{"formula": "monoclinic IrLa6P2Se3", "sg": "C2/m, No. 12", "xc": "r²SCAN+rVV10", "unscreened free-electron (Drude) plasma energy [eV]": 2.07, "minimum principal-axis bare plasma energy ħω_p,min [eV]": 1.42, "lowest plasmon excitation energy [eV]": 11.83, "fraction of incident sunlight absorbed by an opaque specimen [%]": 65, "daylight transmittance of a 10 nm film [%]": 57, "hyperbolic window width [eV]": 0.00}
{"formula": "orthorhombic InAu2AgMg2Y3", "sg": "Amm2, No. 38", "xc": "DFT-r2SCAN", "unscreened free-electron (Drude) plasma energy [eV]": 3.73, "minimum principal-axis bare plasma energy ħω_p,min [eV]": 2.82, "lowest plasmon excitation energy [eV]": 12.09, "plasmonic quality factor −ε_1/ε_2 at 633 nm": 0.28, "fraction of incident sunlight absorbed by an opaque specimen [%]": 39, "daylight transmittance of a 10 nm film [%]": 26}
{"formula": "tetragonal Cu6Mg2As5", "sg": "I4/mmm, No. 139", "xc": "DFT-r2SCAN", "unscreened free-electron (Drude) plasma energy [eV]": 4.98, "minimum principal-axis bare plasma energy ħω_p,min [eV]": 4.86, "lowest plasmon excitation energy [eV]": 16.38, "plasmonic quality factor −ε_1/ε_2 at 633 nm": 0.78, "fraction of incident sunlight absorbed by an opaque specimen [%]": 41, "daylight transmittance of a 10 nm film [%]": 46}
{"formula": "TiAuSi2", "sg": "Cmcm", "xc": "DFT-r2SCAN", "unscreened free-electron (Drude) plasma energy [eV]": 3.71, "minimum principal-axis bare plasma energy ħω_p,min [eV]": 2.97, "lowest plasmon excitation energy [eV]": 18.21, "fraction of incident sunlight absorbed by an opaque specimen [%]": 43, "daylight transmittance of a 10 nm film [%]": 15, "hyperbolic window width [eV]": 0.00}
{"formula": "hexagonal V3RbF9", "sg": "P6/mmm, No. 191", "xc": "r²SCAN+U", "unscreened free-electron (Drude) plasma energy [eV]": 1.16, "minimum principal-axis bare plasma energy ħω_p,min [eV]": 0.65, "lowest plasmon excitation energy [eV]": 1.16, "onset of interband transitions [eV]": 5.45, "energy width of the transparent range above the plasmon [eV]": 4.29, "fraction of incident sunlight absorbed by an opaque specimen [%]": 91}
{"formula": "hexagonal AlZn2Sr4Si5", "sg": "P-6m2, No. 187", "xc": "DFT-r2SCAN", "unscreened free-electron (Drude) plasma energy [eV]": 3.78, "minimum principal-axis bare plasma energy ħω_p,min [eV]": 0.31, "lowest plasmon excitation energy [eV]": 12.61, "fraction of incident sunlight absorbed by an opaque specimen [%]": 55, "daylight transmittance of a 10 nm film [%]": 43, "hyperbolic window width [eV]": 0.61}
{"formula": "monoclinic In3Au2MgCa2", "sg": "Cm, No. 8", "xc": "DFT-r2SCAN", "unscreened free-electron (Drude) plasma energy [eV]": 4.32, "minimum principal-axis bare plasma energy ħω_p,min [eV]": 4.07, "lowest plasmon excitation energy [eV]": 11.31, "plasmonic quality factor −ε_1/ε_2 at 633 nm": 0.00, "fraction of incident sunlight absorbed by an opaque specimen [%]": 39, "daylight transmittance of a 10 nm film [%]": 19}
{"formula": "tetragonal Bi4Cu2YLa", "sg": "P4mm, No. 99", "xc": "r²SCAN+rVV10", "unscreened free-electron (Drude) plasma energy [eV]": 4.96, "minimum principal-axis bare plasma energy ħω_p,min [eV]": 2.48, "lowest plasmon excitation energy [eV]": 13.60, "fraction of incident sunlight absorbed by an opaque specimen [%]": 43, "daylight transmittance of a 10 nm film [%]": 21, "hyperbolic window width [eV]": 0.00}
{"formula": "tetragonal PbTh", "sg": "I41/amd, No. 141", "xc": "DFT-r2SCAN", "unscreened free-electron (Drude) plasma energy [eV]": 4.49, "minimum principal-axis bare plasma energy ħω_p,min [eV]": 4.35, "lowest plasmon excitation energy [eV]": 13.59, "plasmonic quality factor −ε_1/ε_2 at 633 nm": 0.08, "fraction of incident sunlight absorbed by an opaque specimen [%]": 38, "daylight transmittance of a 10 nm film [%]": 21}
{"formula": "tetragonal Ni9TiGe2", "sg": "P4/mmm, No. 123", "xc": "DFT-r2SCAN", "unscreened free-electron (Drude) plasma energy [eV]": 2.08, "minimum principal-axis bare plasma energy ħω_p,min [eV]": 1.99, "lowest plasmon excitation energy [eV]": 17.35, "plasmonic quality factor −ε_1/ε_2 at 633 nm": 0.38, "fraction of incident sunlight absorbed by an opaque specimen [%]": 35, "daylight transmittance of a 10 nm film [%]": 17}
{"formula": "tetragonal InWZr2", "sg": "P4/mmm, No. 123", "xc": "DFT-r2SCAN", "unscreened free-electron (Drude) plasma energy [eV]": 3.92, "minimum principal-axis bare plasma energy ħω_p,min [eV]": 3.21, "lowest plasmon excitation energy [eV]": 16.32, "fraction of incident sunlight absorbed by an opaque specimen [%]": 47, "daylight transmittance of a 10 nm film [%]": 20, "hyperbolic window width [eV]": 0.00}
{"formula": "tetragonal In4Au4Sr", "sg": "P42/nmc, No. 137", "xc": "DFT-r2SCAN", "unscreened free-electron (Drude) plasma energy [eV]": 4.88, "minimum principal-axis bare plasma energy ħω_p,min [eV]": 4.16, "lowest plasmon excitation energy [eV]": 10.15, "plasmonic quality factor −ε_1/ε_2 at 633 nm": 0.73, "fraction of incident sunlight absorbed by an opaque specimen [%]": 27, "daylight transmittance of a 10 nm film [%]": 24}
{"formula": "orthorhombic Au3Pd2Y", "sg": "Imm2, No. 44", "xc": "DFT-r2SCAN", "unscreened free-electron (Drude) plasma energy [eV]": 3.60, "minimum principal-axis bare plasma energy ħω_p,min [eV]": 3.16, "lowest plasmon excitation energy [eV]": 9.20, "plasmonic quality factor −ε_1/ε_2 at 633 nm": 0.23, "fraction of incident sunlight absorbed by an opaque specimen [%]": 40, "daylight transmittance of a 10 nm film [%]": 22}
{"formula": "monoclinic Cu3Tl2Br8", "sg": "C2/m, No. 12", "xc": "r²SCAN+U+rVV10", "unscreened free-electron (Drude) plasma energy [eV]": 1.69, "minimum principal-axis bare plasma energy ħω_p,min [eV]": 1.13, "lowest plasmon excitation energy [eV]": 14.99, "plasmonic quality factor −ε_1/ε_2 at 633 nm": 0.01, "fraction of incident sunlight absorbed by an opaque specimen [%]": 72, "daylight transmittance of a 10 nm film [%]": 80}
{"formula": "tetragonal CuIr3Ba2Sb4", "sg": "P-4m2, No. 115", "xc": "DFT-r2SCAN", "unscreened free-electron (Drude) plasma energy [eV]": 3.92, "minimum principal-axis bare plasma energy ħω_p,min [eV]": 2.73, "lowest plasmon excitation energy [eV]": 12.85, "plasmonic quality factor −ε_1/ε_2 at 633 nm": 0.23, "fraction of incident sunlight absorbed by an opaque specimen [%]": 45, "daylight transmittance of a 10 nm film [%]": 44}
{"formula": "monoclinic IrRu3V2", "sg": "P2/m, No. 10", "xc": "DFT-r2SCAN", "unscreened free-electron (Drude) plasma energy [eV]": 5.26, "minimum principal-axis bare plasma energy ħω_p,min [eV]": 3.77, "lowest plasmon excitation energy [eV]": 10.82, "fraction of incident sunlight absorbed by an opaque specimen [%]": 32, "daylight transmittance of a 10 nm film [%]": 7, "hyperbolic window width [eV]": 0.00}
{"formula": "orthorhombic Hg4Na4K3", "sg": "Immm, No. 71", "xc": "DFT-r2SCAN", "unscreened free-electron (Drude) plasma energy [eV]": 2.50, "minimum principal-axis bare plasma energy ħω_p,min [eV]": 1.76, "lowest plasmon excitation energy [eV]": 3.55, "energy width of the transparent range above the plasmon [eV]": 0.23, "plasmonic quality factor −ε_1/ε_2 at 633 nm": 1.6, "fraction of incident sunlight absorbed by an opaque specimen [%]": 28}
{"formula": "tetragonal PtPd2Rh", "sg": "P4/mmm, No. 123", "xc": "DFT-r2SCAN", "unscreened free-electron (Drude) plasma energy [eV]": 7.04, "minimum principal-axis bare plasma energy ħω_p,min [eV]": 6.90, "plasmonic quality factor −ε_1/ε_2 at 633 nm": 0.86, "fraction of incident sunlight absorbed by an opaque specimen [%]": 22, "daylight transmittance of a 10 nm film [%]": 17, "hyperbolic window width [eV]": 0.00}
{"formula": "orthorhombic MoHfSi", "sg": "Pnma, No. 62", "xc": "DFT-r2SCAN", "unscreened free-electron (Drude) plasma energy [eV]": 3.08, "minimum principal-axis bare plasma energy ħω_p,min [eV]": 2.81, "lowest plasmon excitation energy [eV]": 20.93, "fraction of incident sunlight absorbed by an opaque specimen [%]": 45, "daylight transmittance of a 10 nm film [%]": 19, "hyperbolic window width [eV]": 0.00}
{"formula": "orthorhombic NbTi3C4", "sg": "Cmmm, No. 65", "xc": "DFT-r2SCAN", "unscreened free-electron (Drude) plasma energy [eV]": 5.17, "lowest plasmon excitation energy [eV]": 12.36, "fraction of incident sunlight absorbed by an opaque specimen [%]": 51, "daylight transmittance of a 10 nm film [%]": 26, "hyperbolic window width [eV]": 0.00, "absorptive part ε_2 of the interband dielectric function averaged from 800 to 2500 nm": 7.7}
{"formula": "SrPd9As2", "sg": "I41/amd", "xc": "DFT-r2SCAN", "unscreened free-electron (Drude) plasma energy [eV]": 3.06, "minimum principal-axis bare plasma energy ħω_p,min [eV]": 2.32, "plasmonic quality factor −ε_1/ε_2 at 633 nm": 0.28, "fraction of incident sunlight absorbed by an opaque specimen [%]": 36, "daylight transmittance of a 10 nm film [%]": 22, "hyperbolic window width [eV]": 0.00}
{"formula": "Pt4Sn12Bi", "sg": "Im-3", "xc": "DFT-r2SCAN", "unscreened free-electron (Drude) plasma energy [eV]": 4.25, "lowest plasmon excitation energy [eV]": 14.51, "plasmonic quality factor −ε_1/ε_2 at 633 nm": 0.53, "fraction of incident sunlight absorbed by an opaque specimen [%]": 27, "daylight transmittance of a 10 nm film [%]": 21, "absorptive part ε_2 of the interband dielectric function averaged from 800 to 2500 nm": 72}
{"formula": "Sc6Sb2P", "sg": "P-62m", "xc": "DFT-r2SCAN", "unscreened free-electron (Drude) plasma energy [eV]": 1.87, "minimum principal-axis bare plasma energy ħω_p,min [eV]": 1.43, "lowest plasmon excitation energy [eV]": 15.85, "plasmonic quality factor −ε_1/ε_2 at 633 nm": 0.00, "fraction of incident sunlight absorbed by an opaque specimen [%]": 53, "daylight transmittance of a 10 nm film [%]": 40}
{"formula": "DyAl", "sg": "Pbcm", "xc": "DFT-r2SCAN", "unscreened free-electron (Drude) plasma energy [eV]": 2.29, "minimum principal-axis bare plasma energy ħω_p,min [eV]": 1.59, "lowest plasmon excitation energy [eV]": 13.92, "plasmonic quality factor −ε_1/ε_2 at 633 nm": 0.15, "fraction of incident sunlight absorbed by an opaque specimen [%]": 42, "daylight transmittance of a 10 nm film [%]": 25}